Computed values

Crystal  Space group  Case  Theory  Remark  ΔE_sub [eV]
TiPb2S6  P-3m1  Al substituting for Pb, 1 in 8  PBE+D3(BJ)  -  -2.14
TaSnS₂  P6₃/mmc, no. 194  I replacing S, 1 of 16 replaced  r2SCAN meta-GGA  doubtful  1.82
ordered W₀.₂₅Mo₀.₇₅N  Cm, no. 8  Sn replacing W (site 1 of 2), 1 of 4 replaced  optB88-vdW  doubtful: it includes the strain energy of another functional's geometry  4.68
Si₆C₅Ge  P1, no. 1  Bi replacing Ge, 1 of 4 replaced  r2SCAN meta-GGA  doubtful: it includes the strain energy of another functional's geometry  3.65
SnGe₂Sb₂Te₆  Cm, no. 8  Cu replacing Ge (site 1 of 2), 1 of 6 replaced  rVV10  -  0.37
ordered W₀.₅Mo₀.₅SSe  P6̄m2, no. 187  Fe replacing Mo, 1 of 4 replaced  LAK  doubtful: it includes the strain energy of another functional's geometry  3.44
Zn₂C  Pnnm, no. 58  Pt replacing Zn, 1 of 16 replaced  r2SCAN meta-GGA  doubtful: it includes the strain energy of another functional's geometry  0.49
Hf2SeTe3  P3m1  Bi substituting for Te (site 3 of 3), 1 in 12  r2SCAN meta-GGA  doubtful: it includes the strain energy of another functional's geometry  1.95
ordered InP₀.₅Sb₀.₅  R3m, no. 160  Cd replacing In (next to 1 P and 3 Sb), 1 of 14 replaced  DFT (PBEsol)  -  0.40
Sc₂CdS₄  I4₁/amd, no. 141  Ca replacing Cd, 1 of 4 replaced  MACE-MPA-0 (machine-learned potential)  -  -2.46
Hf₃Ge₂  P4/mbm, no. 127  As replacing Ge, 1 of 12 replaced  PET-OMat-S (machine-learned potential)  -  -0.49
HfZr5N6  P-1  Ti substituting for Zr (site 2 of 3), 1 in 10  r2SCAN meta-GGA  -  0.38
C15 ZrV₂  Fd3̄m, no. 227  Hf replacing Zr, 1 of 8 replaced  SCAN  doubtful: it includes the strain energy of another functional's geometry  -0.04
LaRuSi  P4/nmm  Al substituting for Si, 1 in 8  DFT (PBE)  -  0.97
TiSnS₄  P3̄m1, no. 164  Br replacing S (next to 3 Ti), -1.2% biaxial strain in the (0001) plane, 1/16 doping  DFT (PBE)  doubtful: it includes the strain energy of another functional's geometry  -0.35
BeCdSn2P4  I-4  Ga substituting for Sn (site 1 of 2), 1 in 8  PET-OMat-S (machine-learned potential)  -  -0.26
C40 MoSi₂  -  Sn replacing Mo, 1 of 9 replaced  PBE+rVV10L  doubtful: it includes the strain energy of another functional's geometry  6.38
Al3GaSb3Bi  Pmm2  Si substituting for Al (next to 1 Bi and 3 Sb), 1 in 12  DFT (PBEsol)  doubtful  1.03
Co8GeSi7  R3  Au substituting for Co (site 4 of 4), 1 in 16  DFT (PBEsol)  -  2.65
ordered Hf₀.₁₂₅Zr₀.₈₇₅N  C2/m, no. 12  Bi replacing Zr (site 2 of 4), 1 of 14 replaced  DFT (PBE)  -  7.19
NaIO₂F₂  Cmcm, no. 63  Cd replacing Na, 1 of 4 replaced  r2SCAN meta-GGA  doubtful  3.25
ordered Ge₀.₄Si₀.₆  C2/m, no. 12  Sb replacing Ge (next to 4 Ge), 1 of 12 replaced  DFT (PBE)  -  0.97
SnSi₂CGe₂  P3m1, no. 156  P replacing C, 1 of 4 replaced  r2SCAN meta-GGA  doubtful  -1.07
CoNiCu₂  P4mm, no. 99  Ir replacing Cu (next to 8 Cu and 4 Ni), -3.6% biaxial strain in the (001) plane, 1/18 doping  r2SCAN meta-GGA  doubtful: it includes the strain energy of another functional's geometry  0.46
ScZnInO4  R3m  Au substituting for Zn, 1 in 4  PET-OMat-S+D3(BJ) (machine-learned potential)  -  4.32
ordered InP₀.₅As₀.₂₅Sb₀.₂₅  P4̄2m, no. 111  Si replacing Sb, 1 of 4 replaced  vdW-DF-cx  doubtful: it includes the strain energy of another functional's geometry  0.92
TiMoS₄  R3m, no. 160  As replacing S (site 2 of 4), 1 of 16 replaced  DFT-LDA  doubtful: it includes the strain energy of another functional's geometry  2.35
α-CdSO4  Pmn21  In substituting for Cd, 1 in 4  PBE+D3  doubtful: it includes the strain energy of another functional's geometry  0.66
LaMnSi₂  Cmcm, no. 63  Ba replacing La, -1% biaxial strain in the (010) plane, 1/8 doping  SevenNet-0 (machine-learned potential)  -  1.85
Co₃NiSi₄  R3, no. 146  Au replacing Ni, 1 of 4 replaced  WC  doubtful: it includes the strain energy of another functional's geometry  3.00
ordered W₀.₅Mo₀.₅S₁.₅Se₀.₅  R3m, no. 160  Br replacing Se, (0001) biaxial strain ε∥ = -1.5% (ordered-cell indexing), 1 of 4 sublattice sites  DFT-LDA  doubtful: it includes the strain energy of another functional's geometry  0.61
cubic Laves phase CaAl₂  -  Zn replacing Al, 1 of 16 replaced  DFT (PBE)  -  0.21